DFT results

Task: estimate the B2GP-PLYP-D3(BJ)//ωB97X-D3(BJ) result for the gas-phase dissociative electron attachment e⁻ + NiCp2 → NiCp⁻ + Cp (remark: not checked against measurements; a ground state's spin is unsure).
Answer: thermochemical onset at 0 K 2.31 eV

Q: What does CCSD(T)//ωB97X-D3(BJ) give for the gas-phase dissociative electron attachment e⁻ + SeMe(vinyl) → Se(vinyl)⁻ + CH3 (remark: not checked against measurements)?
A: The thermochemical onset at 0 K is 0.52 eV.

Task: estimate the r²SCAN-D4//ωB97X-D3(BJ) result for the gas-phase dissociative ionization e⁻ + MoCp2Me → MoCp2⁺ + CH3 + 2 e⁻ (remark: not checked against measurements).
Answer: thermochemical onset at 0 K 7.51 eV

Task: estimate the CCSD(T)//ωB97X-D3(BJ) result for the gas-phase dissociative electron attachment e⁻ + NbI2 → NbI + I⁻ (remark: not checked against measurements).
Answer: thermochemical onset at 0 K 0.66 eV

Q: What does ωB97M-V//ωB97X-D3(BJ) give for the gas-phase dissociative ionization e⁻ + GaEt2 → GaEt + C2H5⁺ + 2 e⁻ (remark: not checked against measurements)?
A: The thermochemical onset at 0 K is 9.19 eV.

Q: What does ωB97M-V//ωB97X-D3(BJ) give for the production of OH⁻ plus CO by dissociative attachment of a free electron to vapor-phase HOCO (parent molecule: hydroxyformyl radical) (remark: not checked against measurements)?
A: The thermochemical onset at 0 K is -0.69 eV.

Q: What does ωB97M-V//ωB97X-D3(BJ) give for the electron-induced dipolar dissociation of gaseous AsO2(OH) into O⁻ and AsO(OH)⁺ (remark: not checked against measurements; unsure, as CCSD(T) disagrees)?
A: The thermochemical onset at 0 K is 11.72 eV.

Task: estimate the ωB97M-V//ωB97X-D3(BJ) result for the gas-phase dissociative ionization e⁻ + SiMe2(NiPr2) → SiMe(NiPr2)⁺ + CH3 + 2 e⁻ (remark: not checked against measurements).
Answer: thermochemical onset at 0 K 9.22 eV

Task: estimate the B2GP-PLYP-D3(BJ)//ωB97X-D3(BJ) result for the gas-phase electron-impact dissociative ionization e + SiCl3(SH) → SiCl3⁺ + SH + 2e (remark: not checked against measurements).
Answer: thermochemical onset at 0 K 11.58 eV

Task: estimate the PBE0-D3(BJ)//ωB97X-D3(BJ) result for the gas-phase dissociative ionization e⁻ + Ta(allyl)Cl4 → TaCl4⁺ + allyl + 2 e⁻ (remark: not checked against measurements).
Answer: thermochemical onset at 0 K 8.97 eV

Task: estimate the ωB97M-V//ωB97X-D3(BJ) result for the gas-phase dissociative ionization e⁻ + SiMe2(OEt) → SiMe2 + OEt⁺ (rearranged) + 2 e⁻ (remark: not checked against measurements).
Answer: thermochemical onset at 0 K 9.85 eV

Q: What does r²SCAN-D4//ωB97X-D3(BJ) give for the gas-phase dissociative ionization e⁻ + GaCl(OMe) → Ga(OMe) + Cl⁺ + 2 e⁻ (remark: not checked against measurements)?
A: The thermochemical onset at 0 K is 15.38 eV.

Q: What does B2GP-PLYP-D3(BJ)//ωB97X-D3(BJ) give for the gas-phase ion-pair formation e⁻ + YH3 → YH2⁺ + H⁻ + e⁻ (remark: not checked against measurements)?
A: The thermochemical onset at 0 K is 8.65 eV.

Task: estimate the PBE0-D3(BJ)//ωB97X-D3(BJ) result for the gas-phase dissociative ionization e⁻ + ReO2(OMe) → ReO(OMe) + O⁺ + 2 e⁻ (remark: not checked against measurements).
Answer: thermochemical onset at 0 K 20.66 eV

Q: What does ωB97M-V//ωB97X-D3(BJ) give for the gas-phase dissociative electron attachment e⁻ + BMe2Et → BMe2⁻ + C2H5 (remark: not checked against measurements)?
A: The thermochemical onset at 0 K is 4.26 eV.

Task: estimate the r²SCAN-D4//ωB97X-D3(BJ) result for the gas-phase ion-pair formation e⁻ + c-C4H2F6 → C4HF6⁺ (SMILES FC1(F)[CH]C(F)(F)C1(F)F) (rearranged) + H⁻ + e⁻ (parent molecule: 1,1,2,2,3,3-hexafluorocyclobutane) (remark: not checked against measurements).
Answer: thermochemical onset at 0 K 11.78 eV

Q: What does r²SCAN-D4//ωB97X-D3(BJ) give for the reaction SnCl4(g) + e⁻ → SnCl3⁺(g) + Cl(g) + 2e⁻ (remark: not checked against measurements)?
A: The thermochemical onset at 0 K is 12.24 eV.

Q: What does ωB97M-V//ωB97X-D3(BJ) give for the gas-phase dissociative ionization e⁻ + InCl2(SMe) → InCl(SMe) + Cl⁺ + 2 e⁻ (remark: not checked against measurements)?
A: The thermochemical onset at 0 K is 16.80 eV.

Q: What does r²SCAN-D4//ωB97X-D3(BJ) give for the gas-phase ion-pair formation e⁻ + GaFI2 → GaFI⁺ + I⁻ + e⁻ (remark: not checked against measurements)?
A: The thermochemical onset at 0 K is 8.04 eV.

Task: estimate the PBE0-D3(BJ)//ωB97X-D3(BJ) result for the gas-phase dissociative electron attachment e⁻ + GaH2(NEt2) → GaH2 + NEt2⁻ (remark: not checked against measurements).
Answer: thermochemical onset at 0 K 2.66 eV

Task: estimate the ωB97M-V//ωB97X-D3(BJ) result for the gas-phase dissociative ionization e⁻ + TiCl2(NMe2) → TiCl(NMe2) + Cl⁺ + 2 e⁻ (remark: not checked against measurements).
Answer: thermochemical onset at 0 K 17.85 eV

Q: What does PBE0-D3(BJ)//ωB97X-D3(BJ) give for the gas-phase ion-pair formation e⁻ + TeO2 → TeO⁺ + O⁻ + e⁻ (remark: not checked against measurements)?
A: The thermochemical onset at 0 K is 11.58 eV.

Q: What does ωB97M-V//ωB97X-D3(BJ) give for the gas-phase dissociative electron attachment e⁻ + ZnH(OSiMe3) → ZnH⁻ + OSiMe3 (remark: not checked against measurements)?
A: The thermochemical onset at 0 K is 3.75 eV.

Q: What does ωB97M-V//ωB97X-D3(BJ) give for electron-attachment-induced OH loss from gas-phase WF(OH) giving WF⁻ (remark: not checked against measurements; a ground state's spin is unsure)?
A: The thermochemical onset at 0 K is 4.24 eV.